Pb5STe4 (space group R-3m, #166) was studied in AK13 (remark: doubtful), where its mean electron mass equals 0.30 electron masses.
ZrP2O6F2 (space group P-3m1, #164) was studied in r2SCAN+D3(BJ), where its mean electron mass equals 1.12 electron masses.
GeBr4 (space group I-42m) (at 4.5 GPa) was studied in HSE06+D3, where its mean electron mass equals 0.71 electron masses.
Within PBEsol, GaSbO4 (space group C2/m, #12) (+2.25% shear deformation between [010] and [001]) is found to have a mean electron mass of 0.22 electron masses.
Within HISS+SOC, C4F4S3 (space group P-1, #2) (remark: doubtful) is found to have a mean electron mass of 3.31 electron masses.
Within PBEsol, MgCd3S2Se2 (space group R3m, #160) is found to have a mean electron mass of 0.11 electron masses.
rutile GeO2 (space group P42/mnm, #136) was studied in LDA, where its mean electron mass equals 0.24 electron masses.
SrHfPb2O6 (space group F-43m, #216) was studied in LDA, where its mean electron mass equals 0.36 electron masses.